Q: What does r2SCAN+rVV10 give for a surface Mo atom (bonded to 10 Mo, and to O of the adsorbate; 0.1 Å above the adsorbate-free surface's top heavy atom; one of 3 alike) beside reacted MoO2Cl2 (split into ClMo (on Mo), 2 × O (on Mo) and Cl (on Mo)) on pristine molybdenum (110) substrate (coverage 0.89 per nm²) (remark: other products may be lower)?
A: The d_min(Mo–Mo) is 2.60 Å, the length of the longest molybdenum–molybdenum bond is 3.19 Å and the Mo(surface)-O(adsorbate) bond distance is 2.15 Å.